* ScI₂Br (Immm): r²SCAN+rVV10 m*_DOS,h 1.4 mₑ, N_V (300 K) 4.2e+19 per cm³, energy separation between the two highest valence bands 0.61 eV
* BaHgMnBr₄ (P2₁/m): r²SCAN+U+rVV10 m*_DOS,h 6.6 mₑ, N_V (300 K) 4.2e+20 per cm³, separation of the two highest valence bands in the VBM spin channel 0.00 eV
* ZnV₂O₂F₈ (P1̄): r²SCAN+rVV10 m*_DOS,h 9.7 mₑ, N_V (300 K) 7.5e+20 per cm³, energy separation between the two highest valence bands 0.02 eV
* C₈H₁₈N₂O₁₂Se₂V₂ (P1̄): r²SCAN+U+rVV10 m*_DOS,h 14 mₑ, N_V (300 K) 1.3e+21 per cm³, separation of the two highest valence bands in the VBM spin channel 1.42 eV
* RbLiSnS₂ (C2/m): r²SCAN+rVV10 m*_DOS,h 3.1 mₑ, N_V (300 K) 1.4e+20 per cm³, energy separation between the two highest valence bands 0.55 eV
* MgCoBr₄ (C2/m): r²SCAN+U+rVV10 m*_DOS,h 2.4 mₑ, N_V (300 K) 9.4e+19 per cm³, separation of the two highest valence bands in the VBM spin channel 0.15 eV
* Mg₅Al(OH)₁₃·4H₂O (P1): r²SCAN+rVV10 m*_DOS,h 6.0 mₑ, N_V (300 K) 3.7e+20 per cm³, energy separation between the two highest valence bands 0.07 eV
* BiGaAl₂Se₆ (C2/c): r²SCAN+rVV10 m*_DOS,h 2.9 mₑ, N_V (300 K) 1.2e+20 per cm³, energy separation between the two highest valence bands 0.12 eV
* VS₂Br₂ (C2/m): r²SCAN+rVV10 m*_DOS,h 7.3 mₑ, N_V (300 K) 5e+20 per cm³, separation of the two highest valence bands in the VBM spin channel 0.00 eV
* AuF₂ (Cmce): r²SCAN+rVV10 m*_DOS,h 2.3 mₑ, N_V (300 K) 8.5e+19 per cm³, separation of the two highest valence bands in the VBM spin channel 1.09 eV
* C2H8CaO6P2 (C2/c): r²SCAN+rVV10 m*_DOS,h 6.0 mₑ, N_V (300 K) 3.7e+20 per cm³, energy separation between the two highest valence bands 0.10 eV
* C₈H₁₂N₂NiO₄S₂ (P2₁): r²SCAN+rVV10 m*_DOS,h 2.8 mₑ, N_V (300 K) 1.2e+20 per cm³, separation of the two highest valence bands in the VBM spin channel 0.00 eV, absolute VBM↑–VBM↓ separation 0.41 eV
* Sb₂S₃ (P1̄): r²SCAN+rVV10 m*_DOS,h 2.0 mₑ, N_V (300 K) 7e+19 per cm³, energy separation between the two highest valence bands 0.14 eV
* InSbSe₃ (Cmc2₁): r²SCAN+rVV10 m*_DOS,h 0.87 mₑ, N_V (300 K) 2e+19 per cm³, energy separation between the two highest valence bands 0.71 eV
* AgZrBr₆ (C2/m): r²SCAN+rVV10 m*_DOS,h 4.6 mₑ, N_V (300 K) 2.5e+20 per cm³, separation of the two highest valence bands in the VBM spin channel 0.01 eV
* HfGe₂F₈ (C2/m): r²SCAN+rVV10 m*_DOS,h 5.2 mₑ, N_V (300 K) 3e+20 per cm³, energy separation between the two highest valence bands 0.28 eV